DFT results

LaPdGa [P6̄2m, no. 189] by r2SCAN meta-GGA → interband contribution to ε2 at 3 eV 9.6, interband contribution to ε2 at 5 eV 7.4
HfBe₂ [P6/mmm, no. 191] by r2SCAN meta-GGA → interband contribution to ε2 at 0.5 eV 13, interband contribution to ε2 at 0.75 eV 12, interband contribution to ε2 at 1 eV 21, interband contribution to ε2 at 1.25 eV 32, interband contribution to ε2 at 1.5 eV 24, interband contribution to ε2 at 2 eV 12
Ca₂Ir₄ZnP₃ [P4̄m2, no. 115] by r2SCAN meta-GGA → interband contribution to ε2 at 0.5 eV 19, interband contribution to ε2 at 0.75 eV 31, interband contribution to ε2 at 1 eV 35, interband contribution to ε2 at 1.25 eV 34, interband contribution to ε2 at 1.5 eV 27, interband contribution to ε2 at 2 eV 21
Sc₄RuIn₃ [P4/mmm, no. 123] by r2SCAN meta-GGA → interband contribution to ε2 at 0.5 eV 36, interband contribution to ε2 at 0.75 eV 29, interband contribution to ε2 at 1 eV 30, interband contribution to ε2 at 1.25 eV 26, interband contribution to ε2 at 1.5 eV 25, interband contribution to ε2 at 2 eV 20
YbAuSb [P6₃mc, no. 186] by r2SCAN meta-GGA → interband contribution to ε2 at 0.5 eV 25, interband contribution to ε2 at 0.75 eV 21, interband contribution to ε2 at 1 eV 18, interband contribution to ε2 at 1.25 eV 15, interband contribution to ε2 at 1.5 eV 12, interband contribution to ε2 at 2 eV 14
RuPdGaAl [Pmmm, no. 47] by r2SCAN meta-GGA → interband contribution to ε2 at 3 eV 11, interband contribution to ε2 at 5 eV 7.3
BaCaN [P3m1, no. 156] by r2SCAN+rVV10 → interband contribution to ε2 at 0.5 eV 0.00, interband contribution to ε2 at 0.75 eV 0.64, interband contribution to ε2 at 1 eV 3.5, interband contribution to ε2 at 1.25 eV 3.0, interband contribution to ε2 at 1.5 eV 1.8, interband contribution to ε2 at 2 eV 2.4
LaAg₂GaAl [P4/nmm, no. 129] by r2SCAN meta-GGA → interband contribution to ε2 at 3 eV 6.7, interband contribution to ε2 at 5 eV 7.4
TlSe-type InGaTe₂ [I4/mcm, no. 140] by r2SCAN+rVV10 → interband contribution to ε2 at 3 eV 24, interband contribution to ε2 at 5 eV 8.4
SrRhGa [Pnma, no. 62] by r2SCAN meta-GGA → interband contribution to ε2 at 3 eV 9.0, interband contribution to ε2 at 5 eV 4.1
TiIr₂ [Cmmm, no. 65] by r2SCAN meta-GGA → interband contribution to ε2 at 3 eV 32, interband contribution to ε2 at 5 eV 11
Sr₂Au₆Al [Fm3̄m, no. 225] by r2SCAN meta-GGA → interband contribution to ε2 at 3 eV 4.6, interband contribution to ε2 at 5 eV 4.3
ScPd2Sn2 [Pmmn] by r2SCAN meta-GGA → interband contribution to ε2 at 3 eV 12, interband contribution to ε2 at 5 eV 8.0
Ca₃Ni₄In₇ [C2/m, no. 12] by r2SCAN meta-GGA → interband contribution to ε2 at 3 eV 9.5, interband contribution to ε2 at 5 eV 5.6
CaPdGe₃ [P2/m, no. 10] by r2SCAN meta-GGA → interband contribution to ε2 at 0.5 eV 52, interband contribution to ε2 at 0.75 eV 33, interband contribution to ε2 at 1 eV 22, interband contribution to ε2 at 1.25 eV 18, interband contribution to ε2 at 1.5 eV 15, interband contribution to ε2 at 2 eV 14
Lu₄Rh₇Ge₆ [Im3̄m, no. 229] by r2SCAN meta-GGA → interband contribution to ε2 at 0.5 eV 43, interband contribution to ε2 at 0.75 eV 28, interband contribution to ε2 at 1 eV 18, interband contribution to ε2 at 1.25 eV 16, interband contribution to ε2 at 1.5 eV 20, interband contribution to ε2 at 2 eV 29
BaAgBi3 [Pmn21] by r2SCAN+rVV10 → interband contribution to ε2 at 0.5 eV 55, interband contribution to ε2 at 0.75 eV 40, interband contribution to ε2 at 1 eV 35, interband contribution to ε2 at 1.25 eV 31, interband contribution to ε2 at 1.5 eV 24, interband contribution to ε2 at 2 eV 18
Y2Ag3Al5 [Ibam] by r2SCAN meta-GGA → interband contribution to ε2 at 3 eV 15, interband contribution to ε2 at 5 eV 6.3
BaPd₂InSb [P4/nmm, no. 129] by r2SCAN+rVV10 → interband contribution to ε2 at 0.5 eV 62, interband contribution to ε2 at 0.75 eV 46, interband contribution to ε2 at 1 eV 39, interband contribution to ε2 at 1.25 eV 26, interband contribution to ε2 at 1.5 eV 21, interband contribution to ε2 at 2 eV 11
LaCu₂GeSi [I4mm, no. 107] by r2SCAN meta-GGA → interband contribution to ε2 at 0.5 eV 11, interband contribution to ε2 at 0.75 eV 17, interband contribution to ε2 at 1 eV 18, interband contribution to ε2 at 1.25 eV 22, interband contribution to ε2 at 1.5 eV 19, interband contribution to ε2 at 2 eV 15
Sc₆In₂BO [Fm3̄m, no. 225] by r2SCAN meta-GGA → interband contribution to ε2 at 3 eV 8.9, interband contribution to ε2 at 5 eV 9.2
HfPt₆Zn [P4/mmm, no. 123] by r2SCAN meta-GGA → interband contribution to ε2 at 3 eV 22, interband contribution to ε2 at 5 eV 10
YRuGe₂ [P2₁/m, no. 11] by r2SCAN meta-GGA → interband contribution to ε2 at 3 eV 11, interband contribution to ε2 at 5 eV 9.4
SrMg3Zn2 [P6/mmm] by r2SCAN meta-GGA → interband contribution to ε2 at 3 eV 5.1, interband contribution to ε2 at 5 eV 2.1